formula & space group & case & theory & remark & CBM depth below vacuum [eV] \\
\hline
ordered Sn$_{0.2}$Ge$_{0.4}$Si$_{0.4}$ & C2/m & (110) facet, H-passivated thin film, t = 8.0 Å & HSE & - & 3.0 \\
In$_{2}$AlAs$_{3}$ & C2 & (100) facet, 18.9 Å slab & r²SCAN & - & 4.1 \\
CuHgInTe$_{3}$ & Cm & (010) facet, 4.4 Å slab & HSE & - & 3.4 \\
K$_{2}$MgGeS$_{4}$ & I$\bar{4}$2m & (100) facet, 7.6 Å slab & mBEEF & - & 3.1 \\
In$_{6}$HgTe$_{4}$ & P$\bar{1}$ & (110) facet, 4.0 Å slab & GGA-PBEsol & - & 4.2 \\
MgTi$_{3}$O$_{6}$ & - & (11$\bar{2}$0)-oriented film, thickness t ≈ 8 Å (ordered-cell indices), C substitution at the outermost O sites & HISS & - & 4.3 \\
SrNiO$_{3}$ (strontium nickelate) & P6$_{3}$mc & (10$\bar{1}$0) facet, 9.3 Å slab & HSE & - & 2.2 \\
Ga$_{4}$NP$_{2}$Sb & P3m1 & (11$\bar{2}$0) facet, 9.5 Å slab & BLYP & - & 3.6 \\
In$_{3}$Al$_{2}$As$_{4}$Sb & Imm2 & (010) facet, 8.5 Å slab & HSE & - & 3.8 \\
Mo$_{4}$S$_{5}$Se$_{2}$Te & - & isolated sheet & DFT-LDA & doubtful & 4.1 \\
Sb$_{2}$OS$_{2}$ (antimony oxysulfide) & Cmc2$_{1}$ & (110) facet, 3.7 Å slab & HSE & - & 3.9 \\
LaScO$_{3}$ (lanthanum scandate) & P$\bar{6}$m2 & (11$\bar{2}$0) facet, 11.9 Å slab & GGA-PBEsol & - & 4.1 \\